Computed values

Within LAK on r²SCAN geometries, an O atom (bonded to 2 Ga and 1 Zn at 1.83 to 1.96 Å) in amorphous phase of In-Ga-Zn-O with 1:3:2 cation stoichiometry (pristine, quenched model 8) (remark: such values missed their lab check; a learned potential made the glass) is found to have a ¹⁷O quadrupole coupling C_Q (eQV_zz/h) of 5.49 MHz.

H₂ adsorbed on Cl-terminated Si(111), with one Cl on each top Si atom (adsorbed without dissociation, 0.87/nm²) was studied in ωB97M-V//r²SCAN+rVV10 (remark: not checked against measurements), where its adsorption energy, defined as E(adsorbate/surface) − E(surface) − E(free adsorbate) equals -0.05 eV.

the reaction Ru(EtCp)(dmpd)(g) + CH3OH(g) → Ru(s) + Hdmpd(g) + EtCpH(g) + HCHO(g) (EtCpH: 1-ethylcyclopentadiene, Hdmpd: 2,4-dimethyl-1,3-pentadiene, dmpd: 2,4-dimethylpentadienyl) was studied in RPBE//rev-vdW-DF2 (remark: this method missed its lab check, putting depositions too far uphill), where its ΔEel for the reaction equals 0.14 eV, its ΔG_rxn (200 °C, each gas at 1 bar) equals -1.00 eV, its ΔG_rxn (300 °C, each gas at 1 bar) equals -1.21 eV and its ΔG_rxn (400 °C, each gas at 1 bar) equals -1.42 eV.

An O atom (bonded to 1 In, 2 Ga and 1 Zn; to 2 Ga and 1 Zn without the defect; 2.40 Å from the defect) at interstitial H (charge -1; as H on metal; nearest metals Ga at 1.7 Å, Zn at 1.8 Å, Zn at 2.3 Å, Ga at 2.4 Å and Ga at 3.5 Å) in amorphous phase of In-Ga-Zn-O with 1:1:2 cation stoichiometry was studied in r2SCAN (remark: not checked against measurements; a learned potential made the glass; usually not the lowest form at this charge; without the cell's charged background, about 0.2 eV higher per unit of positive charge; with the core hole its sign may differ), where its O 1s binding energy shift in the initial-state approximation, relative to the O mean in the pristine film equals -0.10 eV and its O 1s binding energy shift without final-state effects, relative to the same atom in the absence of the defect equals -0.31 eV.

The reaction H2O → OH* + H* (dissociative adsorption) on bare InAs(110) surface (periodic surface cell, 1.57 nm²) was studied in ωB97M-V//r²SCAN+rVV10 (remark: not checked against measurements), where its adsorption energy prior to reaction, negative for binding equals -0.84 eV, its reaction energy ΔE, separated reactants → product equals 0.24 eV and its E_rxn at the most stable site found (product vs. separated reactants) equals -0.13 eV.

A Hf atom (bonded to 4 N, and to N of the surface) of intact adsorbed Hf(NEtMe)4 on bare TiN(100) (coverage 0.56 per nm²) was studied in r²SCAN+rVV10, where its smallest bond length d(Hf–N) equals 2.11 Å, its maximum Hf–N bond length equals 2.20 Å, its Hf–N bond length to the surface equals 2.29 Å and its Δz above the uppermost heavy atom of the adsorbate-free surface equals 2.4 Å.

Within PBEsol on r²SCAN+rVV10 geometries, a shorted FeCAP made of (001)-oriented Pca21 Hf₀.₅Zr₀.₅O₂ and (111)-oriented, nitrogen-terminated TiN electrodes (8 cation planes thick, ordered alloy, rock-salt TiN strained to fit the film, abrupt single-domain model, polarization counted from cubic fluorite, with 1/2 O added and 1/2 H added for each outermost cation at its top interface, polarized away from the top interface) (remark: not checked against measurements; an electrode reconstructed) is found to have a normal component of the electric field within the film (negative if directed against the polarisation) of 5.9 MV/cm.

Within r2SCAN, a Ge–Nb defect pair (Ge_Zr–Nb_Zr) in baddeleyite (zirconium(IV) oxide) (q = -1) is found to have an atoms-in-molecules (AIM) charge of one oxygen atom 4.3 Å from the defect's center of -1.32 e, an atoms-in-molecules (AIM) charge of one oxygen atom 4.7 Å from the defect's center of -1.30 e and an atoms-in-molecules (AIM) charge of one zirconium atom 4.8 Å from the defect's center of 2.66 e.

Within r2SCAN, titanium monoaluminide (TiAl) (P4/mmm) (L1_0 phase under (100) equibiaxial tension with the out-of-plane stress relaxed) (remark: run without spin, though a magnetic state lies lower at the highest stress) is found to have a length of the most stretched Ti–Al bond at 0% biaxial strain of 2.842 Å, a length of the most stretched Ti–Al bond at 0.8% biaxial strain of 2.865 Å, a length of the most stretched Ti–Al bond at 2% biaxial strain of 2.899 Å, a length of the most stretched Ti–Al bond at 4% biaxial strain of 2.955 Å, a length of the most stretched Ti–Al bond at 6% biaxial strain of 3.012 Å and a length of the most stretched Ti–Al bond at 8% biaxial strain of 3.069 Å.

The etch reaction SrF2(s) + 2 Hdmae(g) → Sr(dmae)2(g) + 2 HF(g) (dmae = 2-dimethylaminoethoxide) of bulk solid phase of SrF₂ (Fm-3m) was studied in HSE06-D3(BJ)//r²SCAN+rVV10 (remark: only r2SCAN+rVV10 has a lab check's verdict), where its overall reaction energy per removed atom equals 5.18 eV.

Within PBEsol ΔSCF on r²SCAN+rVV10 geometries, a surface Al atom (bonded to 5 O, and to F of the adsorbate; level with the adsorbate-free surface's top heavy atom) beside reacted HF (split into F (on Al) and H (on O)) on bare α-Al2O3(1-102) (coverage 0.82 per nm²) (remark: its lab check passed, but had no case like this; its calibration, in a metal, may not carry over; other products may be lower) is found to have an Al 2p3/2 binding energy (referenced to the vacuum level of the adsorbate-free surface, calibrated to one measured line) of 79.00 eV.

Within r²SCAN on HSE06 geometries, a F–vacancy defect pair (F_O–V_Mg) in magnesium monoxide (MgO) (charge +1, spin 1, about Cs symmetry, nucleus: O with 5 Mg at 2.04 to 2.08 Å, 3.04 Å from the atom with the most spin, mean of 2 alike) (remark: HSE06, which gave the structure, may spread the hole too far) is found to have a ¹⁷O quadrupolar coupling constant CQ of -1.93 MHz and a Voronoi spin population of the atom of 0.157 electrons.

A Ga atom (bonded to 4 O; to 5 O without the defect; 3.19 Å from the defect) at interstitial H (charge -1; as a hydroxyl; nearest metals In at 2.4 Å, In at 2.5 Å, In at 2.7 Å, In at 2.9 Å and Ga at 3.2 Å) in amorphous phase of In-Ga-Zn-O with 10:1:1 cation stoichiometry was studied in HSE06 on r²SCAN geometries (remark: such values missed their lab check; a learned potential made the glass; it may ionize in a larger cell; metals trap two of the electrons, and in HSE06 such forms are almost never as stable as charge +1; includes a lasting rearrangement of the glass), where its ⁷¹Ga quadrupole coupling constant (C_Q) equals 30.1 MHz.

thermal ALD of Ni on Ni(111) from NiCp(NO), then chd (doses: 10 Pa for 2 s then 100 Pa for 10 s, with 5 s purges, chd: 1,3-cyclohexadiene) was studied in a mean-field microkinetic model on r²SCAN+rVV10//rev-vdW-DF2 (worse than guessing on published processes) (remark: this model missed its lab check; the model has no sink for the precursor's carbon, so any that stays limits growth; no growth of Ni, with solid NiO favoured; that may be false, as this functional puts deposition too far uphill), where its net Ni deposition per ALD cycle at 100 °C equals 0.00 atoms/nm².

Within HSE06 on r²SCAN geometries, an O atom (bonded to 4 In; 3.92 Å from the defect) at interstitial H (charge +1; as a hydroxyl; nearest metals In at 2.5 Å, In at 2.6 Å, In at 2.8 Å, Ga at 2.8 Å and In at 3.1 Å) in amorphous oxide of In and Ga in the atomic ratio 2:1 (remark: such values missed their lab check; a learned potential made the glass) is found to have a ¹⁷O quadrupole coupling C_Q (eQV_zz/h) of 2.25 MHz.

Within LAK on r²SCAN geometries, an O atom (bonded to 3 In and 1 Zn at 1.94 to 2.33 Å) in amorphous In-Zn oxide (In:Zn = 2:1) (defect-free, quenched sample 3) (remark: such values missed their lab check; a learned potential made the glass; the sign means little, as η is near 1) is found to have a ¹⁷O quadrupole coupling C_Q (eQV_zz/h) of -1.99 MHz.

Within RPBE//rev-vdW-DF2, the reaction Al(N(CH3)2)2(Cp)* → Al(N(CH3)2)2* + (Cp)* on Al-terminated NiAl(100) (remark: this method puts whole depositions too far uphill; an adsorbate's ring lies on the surface, and has nearly left its metal) is found to have a reaction energy with each species adsorbed separately of -0.73 eV.

Within RPBE on rescaled rev-vdW-DF2 geometries, Mo in place of one Co atom in the top plane of the Co/Si-terminated CoSi2(110) surface (remark: the same calculation in rev-vdW-DF2 missed its lab check on pure metals) is found to have an E_f(Mo_Co) vs. solid Mo and FM bulk Co of 1.22 eV.

the gas-phase silylation Co(acac)2 + SiHCl3 → Co(SiCl3)(acac) + Hacac (Hacac: acetylacetone (enol), acac: acetylacetonate) was studied in transition-state theory with Eckart tunneling on ωB97M-V//ωB97X-D3(BJ) (remark: not checked against measurements), where its log₁₀ of the second-order rate constant (cm³ molecule⁻¹ s⁻¹) in the infinite-pressure limit at 100 °C equals -33.8, its log₁₀ of the second-order rate constant (cm³ molecule⁻¹ s⁻¹) in the infinite-pressure limit at 200 °C equals -29.8, its log₁₀ of the second-order rate constant (cm³ molecule⁻¹ s⁻¹) in the infinite-pressure limit at 300 °C equals -27.2 and its log₁₀ of the second-order rate constant (cm³ molecule⁻¹ s⁻¹) in the infinite-pressure limit at 400 °C equals -25.3.

Within LAK on r²SCAN geometries, an In atom (bonded to 6 O at 2.11 to 2.53 Å) in amorphous phase of In-Ga-Zn-O with 2:1:3 cation stoichiometry (pristine, quenched model 6) (remark: such values missed their lab check, which had only other elements; a learned potential made the glass) is found to have a ¹¹⁵In nuclear quadrupole coupling constant (C_Q) of 143 MHz.

TaBr₅* → TaBr₄* + Br* on the Si-terminated TaSi₂(101̄2) surface with 3.9 N(CH₃)₂/nm² preadsorbed (cell cross-section 1.53 nm^2) was studied in r²SCAN+rVV10//rev-vdW-DF2 (remark: the same calculation in rev-vdW-DF2 missed its lab check on clean surfaces' barriers; the surface itself rearranges; it binds differently on the clean surface), where its transition-state destabilisation relative to the clean surface, both energies referenced to the gas (positive = less stable) equals 1.63 eV.

A C atom (in a molecule with no bond to the surface; bonded to H and 2 C; one of 5 alike) of intact adsorbed SiPh(OMe)3 on α-cristobalite SiO2(101) with 2.4 OSiMe3 and 2.4 OH per nm² (coverage 0.61 per nm²) was studied in r²SCAN ΔSCF on r²SCAN+rVV10 geometries (remark: its lab check passed, but had no case like this; one of several forms of this termination), where its C 1s binding energy (referenced to the vacuum level of the adsorbate-free surface, calibrated to one measured line) equals 289.98 eV.

Zn-substituted GaSb (F-43m, Ga-site dopant fraction 6.25%, dopant concentration 1.1×10²¹ cm⁻³) (neutral dopant repeated periodically, cell clamped at the dopant-free r2SCAN+rVV10 lattice, SO coupling ignored) was studied in TASK on r²SCAN geometries (remark: not checked against measurements), where its root-mean-square matrix element for hole scattering by dopants, multiplied by the cell volume, at wavevector transfer 0.73 Å⁻¹ and 0.32 eV from the band edge equals 71 eV Å³.

Within optB88-vdW//rev-vdW-DF2, the reaction Ni(Cp)* → Ni(cyclo[CCHCHCHCH])* + H* on Al-terminated Ni2Al3(10-11) (remark: the same calculation in rev-vdW-DF2 missed its lab check) is found to have a forward activation barrier from the adsorbed reactant of 1.60 eV.

Within PBEsol + Landauer transport, O at the Σ5 (210)[001] symmetric tilt grain boundary in bcc W (interstitial, 1.11 solute atoms per nm²) (remark: the same calculation in r2SCAN missed its lab check on pure metals' clean boundaries; may not be converged) is found to have an additional specific resistance due to the solute of -0.010 fΩ m², a resistance-area product of 1.32 fΩ m², a mean probability of electron backscattering at the interface of 55.2 % and a Landauer conductance divided by cross-sectional area of 0.4184 ×10¹⁵ S/m².

Within DD-r²SCAN, a B–Y defect pair (B_Al–Y_Al) in aluminium nitride (AlN) (most stable geometry for each charge state) (remark: not checked against measurements) is found to have an Ω_rel at q = 0 of 5.9 Å3, a slope of the defect formation energy versus biaxial strain in the (001) plane (tensile positive) for charge state 0 of -267 meV/%, a dE_f/dε for uniaxial stress ∥ [100] (ε > 0 in tension, q = 0, min. over orientations) of -146 meV/% and a rate of change of the formation energy with uniaxial-stress tensile strain along [100], q = 0, highest value over orientations of 7 meV/%.

Zn on N's site in V2N (P-31m) (the lowest of the inequivalent sites, rich limits set by the pure elements or spontaneous vacancies, ignoring other compounds) was studied in optB86b-vdW on r²SCAN geometries (remark: not checked against measurements), where its dissolution energy of Zn from bulk Zn (V-rich) equals 3.90 eV and its dissolution energy of Zn from bulk Zn (N-rich) equals 7.19 eV.

A Ga atom (bonded to 5 O; 3.86 Å from the defect) at an O vacancy (charge 0; the missing O was bonded to 3 Ga; nearest metals Ga at 1.5 Å, In at 2.2 Å, Ga at 2.8 Å, Ga at 2.9 Å and Ga at 3.4 Å) in amorphous oxide of In and Ga in the atomic ratio 1:2 was studied in r2SCAN (remark: such values missed their lab check; a learned potential made the glass), where its ⁷¹Ga quadrupole coupling constant (C_Q) equals 12.9 MHz and its quadrupole asymmetry parameter η equals 0.13.

A N–Ta defect pair (N_O–Ta_Hf) in monoclinic hafnium(IV) oxide (oxygen site having 3 hafnium neighbours, mean distance 2.08 Å, excess of spin-up over spin-down worth 1 μB at charge +3 and 0 μB at charge +2, charge +2 relaxed to a metastable form) was studied in r2SCAN (remark: one charge is never the lowest (negative U); the pair isn't bound at some charges; such energies were too low in their lab check), where its photon energy of vertical emission on electron capture at charge +3, if radiative equals 2.37 eV.

A top Y atom (originally bonded to 5 O) carrying 3 tfac (the surface has 3 H on its O atoms; tfac = trifluoroacetylacetonate) on Y₂O₃ (bixbyite), (111) surface, no adsorbates (1.94 nm^2 surface supercell) was studied in r²SCAN+rVV10 (remark: a state may be metastable), where its atoms-in-molecules (AIM) Bader charge of Y equals 2.21 e, its summed ligand Bader charge equals -2.73 e, its outward relaxation of the Y atom equals 0.15 Å, its length of the shortest bond between Y and a surface atom equals 2.08 Å and its CN of Y to the surface (remaining bonds, excluding ligands) equals 4.

A Ga atom (bonded to 4 O at 1.81 to 1.92 Å) (the higher in coupling of 2 such) in amorphous In-Ga-Zn oxide (In:Ga:Zn = 2:3:1) (defect-free, quenched sample 8) was studied in r²SCAN with semicore states (remark: such values missed their lab check; a learned potential made the glass), where its ⁷¹Ga quadrupole coupling constant (C_Q) equals 36.6 MHz.

Within PBEsol, an individual Ge atom on the (0001) surface of Mg (remark: not checked against measurements) is found to have an atomic adsorption energy with respect to the isolated atom (negative means binding) of -3.413 eV.